Computed values

| compound | space group | case | method | remark | effective mass of electrons [m_e] | measured |
|---|---|---|---|---|---|---|
| As2S2O | C2 | - | DFT-LDA | - | 0.37 | - |
| indium aluminum arsenide InAl$_2$As$_3$ | Pmn2$_1$ | - | PBEsol+D3 | - | 0.07 | - |
| Ca$_4$H$_6$BrCl | C2/m | - | DFT-LDA | doubtful | 0.73 | - |
| potassium strontium antimonide KSrSb | P6$_3$/mmc | - | HSE06 hybrid DFT | doubtful | 0.17 | - |
| beryllium copper iodide BeCu$_2$I$_4$ | I-42m | - | r2SCAN meta-GGA | - | 0.26 | - |
| CdAt$_2$ | R-3m | sheet, 4 ML | r2SCAN+rVV10 | - | 0.15 | - |
| rubidium mercury indium telluride RbHg$_2$InTe$_4$ | I222 | - | DFT-LDA | - | 0.25 | - |
| Bi2Te3 | R3m | sheet, 3 layers | HSE06+D3 | - | 0.09 | - |
| ordered CaZn$_{0.5}$Cd$_{0.5}$As$_{0.25}$P$_{0.75}$ | Pm | - | DFT (PBEsol) | - | 0.35 | - |
| ScSCl | Pmmn | sheet, 1-layer | TPSS | doubtful | 0.99 | - |
| Pb$_2$CdSTe$_2$ | P-3m1 | - | r2SCAN+rVV10 | - | 0.20 | - |
| Ba$_2$GeO$_2$S$_2$ | P2$_1$/m | - | DFT (PBEsol) | - | 0.57 | - |
| Al$_3$In$_3$PAs$_5$ | P1 | - | DFT (PBEsol) | - | 0.07 | - |
| Hf3SnS8 | P2/m | sheet, 2 layers | r2SCAN+D3(BJ) | - | 0.33 | - |
| lutetium aluminum tantalum oxide LuAlTa$_2$O$_8$ | P2 | - | OFR2 | - | 2.33 | - |
| yttrium indium vanadium oxide YInV$_2$O$_8$ | I-4m2 | - | DFT (PBEsol) | - | 1.69 | - |
| Sb2SSe2 | R3m | sheet, 3 layers | HSE06+D3 | - | 0.13 | - |
| LuOBr | R-3m | sheet, 2 layers | optB88-vdW | - | 0.91 | - |
| ordered SrSi$_{0.75}$Ge$_{0.25}$F | Pm | - | r2SCAN meta-GGA | - | 0.29 | - |
| gallium iron nitride Ga$_3$FeN$_4$ | P-43m | - | r2SCAN meta-GGA | not the ground state | 1.52 | - |
| ordered BaSe$_{0.25}$S$_{0.25}$Te$_{0.5}$ | Pmm2 | - | r2SCAN meta-GGA | doubtful | 0.41 | - |
| AlIn5Ga2Te4Se4 | Pm | - | r2SCAN+D3(BJ) | - | 0.12 | - |
| YBiSb$_4$O$_8$BrCl | I4mm | - | DFT-LDA | - | 0.24 | - |
| SiCO4 | P1 | - | mTASK | - | 0.67 | - |
| SiC | P4$_2$/mnm | - | N12 | - | 0.37 | SiC (α, P63mc): electron mass = 0.6 m_e (averaged effective mass) |
| ordered Cs$_{1.5}$Rb$_{0.5}$PdH$_4$ | P-4 | - | mBEEF | - | 1.09 | - |
| o-SiP$_2$ | Pnma | - | HSE06+D3(BJ) | doubtful | 0.33 | - |
| indium aluminum gallium phosphide In$_3$Al$_2$GaP$_6$ | Cm | - | r2SCAN meta-GGA | doubtful | 0.35 | - |
| ZnTaNbN4 | Imma | - | r2SCAN meta-GGA | - | 0.18 | - |
| titanium tin platinum sulfide TiSnPtS$_6$ | R3 | sheet, 2 ML | r2SCAN+D3(BJ) | - | 1.00 | - |
| Sr$_6$IrRhC$_6$P$_4$N$_2$ | Pm | - | N12 | doubtful: the gap is so narrow that the bands may be inverted | 1.82 | - |
| LiBaSr3B3N6 | R-3m | - | AK13 | doubtful | 1.05 | - |